First-principles data

[LDA] MgBeSe2 (space group C2, No. 5): V/N = 20.6 Å3/atom